With GGA-PBEsol, we obtain for Mn2Hg2SeTe3 in P3m1 a net spin moment of 1.2 μ_B/atom. Calculations on tetragonal Ba3Sc2Cr2As2O5 in I4/mmm (under biaxial strain of -3% in the (100) plane) with r2SCAN meta-GGA yield a volume of 17 Å³ per atom.